TaN [P-6m2, hexagonal], freestanding 3.05 nm (10-10) film, asymmetric slab of 24 atomic layers, Ta-terminated top surface, T = 300 K, transport along [1-210] by r2SCAN (remark: not checked against measurements) → ballistic-limit G/W (chemical potential shift Δμ = -0.2 eV) 13.0 G₀/nm, ballistic-limit G/W (chemical potential shift Δμ = -0.1 eV) 11.2 G₀/nm, ballistic-limit G/W (chemical potential shift Δμ = +0.1 eV) 8.87 G₀/nm, ballistic-limit G/W (chemical potential shift Δμ = +0.2 eV) 7.27 G₀/nm